Ba2LaBiO6 (space group C2/m) by r2SCAN meta-GGA -> elastic tensor component C44 43.8 GPa, elastic tensor component C55 60.4 GPa, elastic tensor component C66 28.8 GPa, elastic tensor component C15 7.2 GPa, elastic tensor component C25 -14.5 GPa, elastic tensor component C35 -11.8 GPa
ScCu2Sn2 (space group I4/mmm, no. 139) by r2SCAN meta-GGA -> minimum copper–tin bond distance d_min 2.56 angstrom, minimum scandium–tin bond distance d_min 3.19 angstrom
KAlGeO4 (space group P63) by r2SCAN meta-GGA -> occupation n_4p per Ge atom 1.0, centroid of the occupied Ge 4p PDOS (E_VBM = 0) -3.81 eV, occupation n_2p per O atom 5.2, centroid of the occupied O 2p PDOS (E_VBM = 0) -1.95 eV
Y6SnS5 (space group C2/m, no. 12) by r2SCAN meta-GGA -> shear modulus 51.7 GPa, E 129 GPa, negative ratio of transverse to axial strain 0.25, density ρ 4.96 g/cm3, B 87.0 GPa, universal anisotropy index A^U 1.2